DFT results

SnInLaCa (F4̄3m), neutral tin on the calcium site, 32 atoms per supercell
functional: DFT (r2SCAN)
mean outward shift of the defect site's first shell of neighbours: 0.131 Å
largest shift of a host atom: 0.367 Å

VCo2Si3 (R3m), (11-20) surface, 5.6 Å film
functional: HISS
work function: 4.70 eV

EuH₂ (001) surface (Pnma), t_film = 10.4 Å
functional: DFT (PBEsol)
surface energy: 0.86 J/m2

TlLuPo₂ (112̄0) surface (R3̄m), t_film = 6.6 Å
functional: DFT (PBEsol)
electron affinity: 3.86 eV